First-principles data

compound, space group, method, nearest-neighbour Ge–F distance [Å], nearest-neighbour Na–F distance [Å], nearest-neighbour K–F distance [Å]
KNaGeF6, "Pnma, No. 62", DFT-r2SCAN, 1.79, 2.30, 2.63